Computed values

Compound  Symmetry  Case  Theory  IP [eV]
Hg2WO4 (mercury(I) tungstate)  Pc  (010) facet  r2SCAN  6.48